DFT results

1. rhombohedral Gd₂B (R3̄m): DFT (PBEsol) volume 24.6 Å³ per atom
2. monoclinic TiCr₅ (C2/m): PET-OMat-S (machine-learned potential) volume 12.2 Å³ per atom
3. LaIr (P63/mmc): PET-OMat-S (machine-learned potential) volume 25.4 Å³ per atom
4. tetragonal NaLiPbGeS₄ (I4̄): PET-OMat-S (machine-learned potential) volume 22.6 Å³ per atom